Simulation summary

HISS run on PdSeO3, neutral antisite Pd on the Se sublattice (PdSe) in a sheet, supercell of 40 atoms finished: ionization potential = 6.87 eV